DFT results

Formula & Case & Functional & Remark & Result \\
\hline
clean GaAs(110) surface with an adsorbed Zn_4 cluster & lowest flat-lying form & r2SCAN+rVV10 & the flat form isn't level & shortest Zn-Zn distance in the cluster 2.50 angstrom; shortest distance to a surface Ga atom 2.46 angstrom; sum of the Bader charges of the cluster atoms 0.68 e; Hirshfeld-partitioned net spin moment on the supported cluster 0.0 Bohr magnetons; E$_{adh}$ (vs. isolated cluster at its as-adsorbed geometry, positive if bound) 3.91 eV \\
clean TiC(100) surface with an adsorbed Zn_2 cluster & lowest flat-lying form & r2SCAN+rVV10 & - & shortest Zn-Zn distance in the cluster 2.34 angstrom; shortest distance to a surface C atom 1.97 angstrom; sum of the Bader charges of the cluster atoms 0.57 e; Hirshfeld-partitioned net spin moment on the supported cluster 0.0 Bohr magnetons; E$_{adh}$ (vs. isolated cluster at its as-adsorbed geometry, positive if bound) 2.13 eV \\